Simulation summary

formula  symmetry  case  functional  result  experiment
Nb₂O₅  Pmm2  -  DFT (PBE)  length of lattice vector a 3.839 Å; b 7.415 Å; c lattice constant 6.234 Å; volumetric mass density 4.975 g cm⁻³; average nearest-neighbor distance ⟨d_NN⟩ 1.927 Å; shortest center-to-vertex distance in the O coordination polyhedron 1.889 Å  Nb2O5 (phase not stated): density 4.47 g/cm³ (theoretical (fully dense))
In₅GaP₃As₃  Cm  -  DFT (PBEsol)  length of lattice vector a 13.87 Å; b 4.177 Å; c lattice constant 11.84 Å; volumetric mass density 5.150 g cm⁻³; average nearest-neighbor distance ⟨d_NN⟩ 2.516 Å; lattice angle β of the conventional cell 115.3 degrees  -
Ti₂P₂As₃I₃  Cm  uniaxial strain ∥ [010]: -3%  PBE+D3(BJ)  length of lattice vector a 6.934 Å; b 10.77 Å; c lattice constant 6.820 Å; volumetric mass density 5.272 g cm⁻³; average nearest-neighbor distance ⟨d_NN⟩ 2.438 Å; shortest center-to-vertex distance in the As coordination polyhedron 2.247 Å  -
Cs2PbSnI6  P4/m  -  DFT-LDA  length of lattice vector a 8.397 Å; c lattice constant 6.253 Å; volumetric mass density 5.097 g cm⁻³; average nearest-neighbor distance ⟨d_NN⟩ 3.221 Å; shortest center-to-vertex distance in the I coordination polyhedron 3.054 Å; longest center-to-vertex distance in the I coordination polyhedron 3.126 Å  -
Bi₂FeNiO₆  R3  uniaxial strain ∥ [0001]: +2.25%  DFT (PBEsol)  length of lattice vector a 5.428 Å; c lattice constant 13.46 Å; volumetric mass density 9.114 g cm⁻³; average nearest-neighbor distance ⟨d_NN⟩ 2.005 Å; shortest center-to-vertex distance in the Ni coordination polyhedron 1.980 Å; longest center-to-vertex distance in the Ni coordination polyhedron 2.066 Å  -
LiAuSb  P4/nmm  -  DFT-LDA  length of lattice vector a 4.604 Å; c lattice constant 5.982 Å; volumetric mass density 8.530 g cm⁻³; average nearest-neighbor distance ⟨d_NN⟩ 2.742 Å  -
HfVSSe₃  P3m1  -  PBE+D3(BJ)  length of lattice vector a 3.528 Å; c lattice constant 23.34 Å; volumetric mass density 6.580 g cm⁻³; average nearest-neighbor distance ⟨d_NN⟩ 2.550 Å; shortest center-to-vertex distance in the Se coordination polyhedron 2.517 Å; longest center-to-vertex distance in the Se coordination polyhedron 2.637 Å  -
K₃NbO₈  I4̄2m  (110) in-plane biaxial strain of -1%  DFT (PBEsol)  length of lattice vector a 6.787 Å; c lattice constant 7.687 Å; volumetric mass density 3.172 g cm⁻³; average nearest-neighbor distance ⟨d_NN⟩ 1.827 Å; shortest center-to-vertex distance in the O coordination polyhedron 1.487 Å; longest center-to-vertex distance in the O coordination polyhedron 1.487 Å  unstrained K3NbO8 (K3CrO8 type, I-42m): a = 6.79, c = 7.88 Å
GaAlBN3  P3m1  -  DFT (PBE)  length of lattice vector a 2.995 Å; c lattice constant 7.324 Å; volumetric mass density 4.365 g cm⁻³; average nearest-neighbor distance ⟨d_NN⟩ 1.739 Å  -
InGa₂BN₄  Cm  pressurized to 10 GPa  DFT (PBEsol)  length of lattice vector a 11.30 Å; b 3.039 Å; c lattice constant 5.330 Å; volumetric mass density 6.475 g cm⁻³; average nearest-neighbor distance ⟨d_NN⟩ 1.751 Å; shortest center-to-vertex distance in the B coordination polyhedron 1.553 Å  -
KMg₂Se₂  I4/mmm  pressurized to 1.5 GPa  DFT (PBE)  length of lattice vector a 4.409 Å; c lattice constant 13.92 Å; volumetric mass density 3.015 g cm⁻³; average nearest-neighbor distance ⟨d_NN⟩ 2.874 Å; average Mg-site bond length (4 nearest neighbors) 2.670 Å  -
NbO2  I41/a  -2.4% uniaxial strain along [001]  r2SCAN meta-GGA  length of lattice vector a 9.767 Å; c lattice constant 5.848 Å; volumetric mass density 5.948 g cm⁻³; average nearest-neighbor distance ⟨d_NN⟩ 1.956 Å; shortest center-to-vertex distance in the O coordination polyhedron 1.930 Å; longest center-to-vertex distance in the O coordination polyhedron 2.157 Å  unstrained NbO2 (tetragonal, I41/a): density 5.9 g/cm³ (theoretical density)